Sn4Ge4SeSTe6 (Pm) by HSE06 -> computed smallest direct gap 0.685 eV
MgPb3S3Se (R3m), +4.5% biaxial strain in the (0001) plane, other dimensions held by revPBE0 -> computed smallest direct gap 1.887 eV, median energy of the optical transitions 4.401 eV
WSnO4 (Pnna) by PBEsol -> computed smallest direct gap 0.997 eV; vs experiment: WSnO4 (β (cubic), P213): band gap 2.7 eV (direct, approximate)
Sr2IrH5 (I4mm) by r2SCAN -> computed smallest direct gap 0.802 eV
C3H3BrN2O3 (P21/m), +0.5% biaxial strain in the (001) plane by LDA -> computed smallest direct gap 3.132 eV
monoclinic MoPb3O6 (C2/m), -3% biaxial strain in the (001) plane by HSE06 -> computed smallest direct gap 2.068 eV, median energy of the optical transitions 6.025 eV, energy relative to the unstrained cell 13.41 meV/atom, mean in-plane stress, positive in tension -4.586 GPa
monoclinic tetrathiafulvalene (C6H4S4), at 8 GPa by PBEsol+D3(BJ) -> computed smallest direct gap 0.622 eV
rhombohedral Pb2Ge3Se5 (R-3m) by r2SCAN50 -> computed smallest direct gap 1.849 eV
monoclinic Al5InP5Sb (Cm) by LDA -> computed smallest direct gap 0.822 eV
Na4GaBr5 (C2/m) by B3PW91 -> computed smallest direct gap 4.910 eV
trigonal Sn3Br2I4 (P-3m1), at 6 GPa by evGW0@PBEsol -> computed smallest direct gap 1.841 eV
cubic carbon diselenide (CSe2) (Pa-3), at 1 GPa by GW (G0W0 from PBE) -> computed smallest direct gap 3.952 eV
trigonal Sn2As2Te5 (P-3m1), -1.5% biaxial strain in the (0001) plane by HSE06 (remark: doubtful) -> computed smallest direct gap 0.346 eV
β-indium(III) selenide (R-3m) by r2SCAN+D3(BJ) -> computed smallest direct gap 0.700 eV; vs experiment: smallest direct gap 1.16 eV (β, in the basal plane, 300 K, E perpendicular to c, absorption)
monoclinic C26H8F4N4S2 (P2_1/c), at 1 GPa by HSE06+D3 -> computed smallest direct gap 0.777 eV, hole mass (harmonic mean over directions) 2.810 m_e
tetragonal AlKSe2 (I-42d), at 8 GPa by MN15 -> computed smallest direct gap 5.189 eV